Simulation summary

4H-SiC (P63mc), interstitial Ru, 4H polytype, charge -1, spin 1/2, about C1 symmetry, nucleus: Si with 4 C at 1.76 to 1.90 Å, 3.81 Å from the atom with the most spin
functional: HSE06
remark: the isotropic part lacks core polarization
²⁹Si A-tensor principal component of least magnitude: -30.5 MHz
intermediate-magnitude principal value of the ²⁹Si hyperfine tensor: -30.5 MHz
largest-magnitude principal value of the ²⁹Si hyperfine tensor: -36.5 MHz

a free-standing (-111) film of 6 cation layers cut from monoclinic (P21/c) Hf0.5Zr0.5O2, Hf and Zr in alternate planes, bare, doped with 2 Ga for Hf and 1 O vacancy per 44 Å² cell, dopants in the outermost cation layer
functional: LDA on r2SCAN+rVV10 geometries
remark: not checked against measurements
solution energy per Ga, taking up β-Ga₂O₃ and giving off monoclinic HfO₂: 0.505 eV per Ga
E_vac offset change vs. undoped film (dopant-side face − far face): 0.15 eV